First-principles data

Crystal & Symmetry & Theory & Result \\
\hline
HfTaW₃ & I4mm & r2SCAN & phonon contribution to the basal-plane electrical resistivity at room temperature 9.980 μΩ·cm; 300 K lattice-scattering resistivity along c 20.82 μΩ·cm; electron-phonon coupling parameter 0.485; conduction-electron mean free path at room temperature 7.283 nm \\
Al₆Hf₄NbW & C2/m & HSE06 & cell volume per atom 17.7 Å³/atom \\